Calculated properties

Crystal  Symmetry  System  Method  Remark  Result  experimental value
Ti3V2N5  R-3m  at 15 GPa  GGA-PBEsol  doubtful  average DOS within approximately ±0.2 eV of the Fermi level 0.461 states/eV per atom  -
BiGaPAs  Pmm2  -  PBE+D3(BJ)  -  average DOS within approximately ±0.2 eV of the Fermi level 0.286 states/eV per atom; average Fermi velocity 5.117 10⁵ m/s  -
MoCo3  P-6m2  on the lattice of MoRu3  r²SCAN  -  average DOS within approximately ±0.2 eV of the Fermi level 1.029 states/eV per atom; average Fermi velocity 2.802 10⁵ m/s; electron spin polarization in an energy window around E_F -50.57 %; maximum local spin moment 2.012 μB  -
Ag2Cu2PF  P4mm  at 5 GPa  PBE+rVV10L  -  average DOS within approximately ±0.2 eV of the Fermi level 0.214 states/eV per atom  -
TiHf2Si6  C222  -  PW91  -  average DOS within approximately ±0.2 eV of the Fermi level 0.395 states/eV per atom  -
A15 Ti3Ir  Pm-3n  (111) biaxial strain, ε = -2%  r²SCAN  -  average DOS within approximately ±0.2 eV of the Fermi level 1.146 states/eV per atom; ΔE vs. the undeformed cell 2.753 meV per atom; half-trace of the in-plane stress tensor (compression negative) -3.130 GPa  -
ordered Sn0.4Ge0.2Si0.4  Imm2  +2.4% [100] uniaxial strain, lateral dimensions fixed  LDA  -  average DOS within approximately ±0.2 eV of the Fermi level 0.048 states/eV per atom; ΔE vs. the undeformed cell 5.507 meV per atom; uniaxial tensile stress (negative in compression) 2.848 GPa  -
CuAg2BN2  I4/mmm  -  GGA-PBEsol  -  average DOS within approximately ±0.2 eV of the Fermi level 0.407 states/eV per atom  -
CaAg  Cmcm  +1% biaxial strain in the (001) plane, other dimensions held  GGA-PBE  -  average DOS within approximately ±0.2 eV of the Fermi level 0.596 states/eV per atom; average Fermi velocity 5.560 10⁵ m/s; ΔE vs. the undeformed cell 1.100 meV per atom; half-trace of the in-plane stress tensor (compression negative) 0.727 GPa  -
VNbC2  P4/mmm  -  LDA  -  average DOS within approximately ±0.2 eV of the Fermi level 0.501 states/eV per atom; average Fermi velocity 5.187 10⁵ m/s  -
Co4VZrSi4  C2/m  on the lattice of Co4HfZrSi4  GGA-PBEsol  -  average DOS within approximately ±0.2 eV of the Fermi level 0.666 states/eV per atom; electron spin polarization in an energy window around E_F 14.08 %; maximum local spin moment 0.911 μB  -
Cu2Sb  P4/nmm  +1.5% biaxial strain in the (001) plane, other dimensions held  PBE+rVV10L  -  average DOS within approximately ±0.2 eV of the Fermi level 0.327 states/eV per atom  -
MgCuO2  P-6m2  (0001) in-plane biaxial strain of +2%, no out-of-plane cell relaxation  GGA-PBEsol  -  average DOS within approximately ±0.2 eV of the Fermi level 0.461 states/eV per atom; average Fermi velocity 2.755 10⁵ m/s  -
Mn2FeCo  P4mm  (110) biaxial strain, ε = -0.75%  PW91  -  average DOS within approximately ±0.2 eV of the Fermi level 0.979 states/eV per atom; average Fermi velocity 1.882 10⁵ m/s; electron spin polarization in an energy window around E_F 55.30 %; maximum local spin moment 2.585 μB  -
Ge  Ia-3  -  PBE+D3(BJ)  -  average DOS within approximately ±0.2 eV of the Fermi level 0.173 states/eV per atom  -
ZrWS4  P-6m2  -  r²SCAN  doubtful  average DOS within approximately ±0.2 eV of the Fermi level 0.166 states/eV per atom  -
Fe2Co3Pt3  P-4m2  keeping the Fe2Co3Ni3 lattice  LAK  -  average DOS within approximately ±0.2 eV of the Fermi level 0.445 states/eV per atom; electron spin polarization in an energy window around E_F -49.59 %; maximum local spin moment 3.079 μB  -
PdPt3Ge2Si2  Pm  -  r²SCAN  -  average DOS within approximately ±0.2 eV of the Fermi level 0.241 states/eV per atom  -
Fe2Co4PbSi  R-3m  (0001) in-plane biaxial strain of +1%, no out-of-plane cell relaxation  RPBE  -  average DOS within approximately ±0.2 eV of the Fermi level 0.672 states/eV per atom; electron spin polarization in an energy window around E_F -33.25 %; maximum local spin moment 2.795 μB  -
TiMoN2  P-3m1  -  LDA  -  average DOS within approximately ±0.2 eV of the Fermi level 0.271 states/eV per atom  -
La2BiAlO6  P4/mmm  -  GGA-PBE  doubtful  average DOS within approximately ±0.2 eV of the Fermi level 0.262 states/eV per atom  -
Ti  Fm-3m  -  LDA  -  average DOS within approximately ±0.2 eV of the Fermi level 1.574 states/eV per atom; average Fermi velocity 3.776 10⁵ m/s; Hill shear modulus 30.10 GPa; Young's modulus (Voigt–Reuss–Hill average) 83.57 GPa; c11 141.2 GPa; c12 116.7 GPa  Ti (P63/mmc): shear modulus = 43.8 GPa (293 K), Young's modulus = 110 GPa (approximate)
YVSe2Te2  P-6m2  keeping the ScVSe2Te2 lattice  LDA  -  average DOS within approximately ±0.2 eV of the Fermi level 0.688 states/eV per atom; electron spin polarization in an energy window around E_F -14.56 %; maximum local spin moment 1.281 μB  -
LaRh3B  Pm-3m  at 4 GPa  GGA-PBE  -  average DOS within approximately ±0.2 eV of the Fermi level 0.727 states/eV per atom; Hill shear modulus 67.93 GPa; Young's modulus (Voigt–Reuss–Hill average) 181.3 GPa; c11 312.1 GPa; c12 117.3 GPa; c44 53.18 GPa  -
TiPtSi2  Pmmm  -  AM05  -  average DOS within approximately ±0.2 eV of the Fermi level 0.542 states/eV per atom; average Fermi velocity 4.408 10⁵ m/s  -
NbPtSe2Te2  Pm  -  LDA  -  average DOS within approximately ±0.2 eV of the Fermi level 0.617 states/eV per atom  -
TiSi2C3  P3m1  at 10 GPa  GGA-PBEsol  -  average DOS within approximately ±0.2 eV of the Fermi level 0.327 states/eV per atom  -
epsilon-Ag3Sn  Pmmn  -  GGA-PBEsol  -  average DOS within approximately ±0.2 eV of the Fermi level 0.294 states/eV per atom  -
LuB6  Pm-3m  -  GGA-PBEsol  -  average DOS within approximately ±0.2 eV of the Fermi level 0.116 states/eV per atom  -
WSiC2  P63mc  -3% biaxial strain in the (0001) plane, other dimensions held  GGA-PBE  -  average DOS within approximately ±0.2 eV of the Fermi level 0.440 states/eV per atom; ΔE vs. the undeformed cell 38.89 meV per atom; half-trace of the in-plane stress tensor (compression negative) -18.51 GPa  -
In2CeAs2  P-3m1  -  GGA-PBEsol  doubtful  average DOS within approximately ±0.2 eV of the Fermi level 2.045 states/eV per atom  -
Ta2TiW2C5  C2/m  -  revTPSS  -  average DOS within approximately ±0.2 eV of the Fermi level 0.330 states/eV per atom  -